Crystal, Space group, Functional, ΔE_f [eV atom⁻¹]
Y5CS5, C2/m, PBEsol, -1.89